LiYW2O8 (P2/c): calculated and measured properties

Density
- calculated, r²SCAN: 6.73 g/cm³
- lab: 6.73 g/cm³ (wolframite type, single crystal)